{"formula": "methyl alcohol adsorbed on an uncovered titanium (0001) surface", "case": "coverage 0.84 per nm², intact", "xc": "r2SCAN+rVV10", "remark": "the slab's magnetism is unchecked; the slab's magnetism is probably much exaggerated; at best metastable, as a reacted form is lower in r2SCAN+rVV10", "ΔΦ [eV]": -0.74, "modulus of the adsorbate's Hirshfeld-projected spin magnetic moment [μ_B]": 0.27}
{"formula": "Mo3Si", "sg": "Pm-3n", "case": "W_Si defect", "xc": "DFT-r2SCAN", "remark": "not checked against measurements", "formation energy relative to the most stable W site in the extreme Mo-rich limit, where a native defect has zero formation energy [eV]": 0.00, "formation energy relative to the most stable W site in the extreme Si-rich limit, where a native defect has zero formation energy [eV]": 3.52, "ΔEf relative to the most stable W site (midpoint chemical potentials) [eV]": 1.57}
{"formula": "rutile GeO2", "case": "Va_Ge–H_i pair, in its lowest form at each charge", "xc": "HSEsol", "remark": "not checked against measurements", "(2-/3-) CTL above the VBM [eV]": 1.68, "∂(ε(-2/-3) − E_VBM)/∂P [meV/GPa]": 9, "pressure dependence of the (-2/-3) level depth below EC, d(EC − ET)/dP [meV/GPa]": 43}
{"formula": "5-layer stack of WSe2 in AbA CaC AbA BaB AbA stacking", "case": "sites lettered from the bottom, anions in capitals", "xc": "r2SCAN+rVV10", "remark": "not checked against measurements", "binding energy per interface between layers [meV/Å^2]": 22.20, "electrostatic potential offset between vacuum plateaus (top minus bottom) [mV]": -0.7, "vertical 2D polarization (up is positive) [pC/m]": -0.006}